DFT results

Compound	Symmetry	System	Functional	Remark	Isotropic ¹¹⁹Sn hyperfine coupling a [MHz]	Axial ¹¹⁹Sn hyperfine coupling b (A∥ = a + 2b) [MHz]
rutile SnO2	P42/mnm	N on O's site next to Zn on Sn's site, charge -2, spin 1/2, about C2v symmetry, nucleus: Sn with 5 O at 2.07 to 2.10 Å and 1 N at 2.08 Å, 2.08 Å from the atom with the most spin, mean of 2 alike	DD-PBE0 on HSE06 geometries	the isotropic part lacks core polarization	515	10.6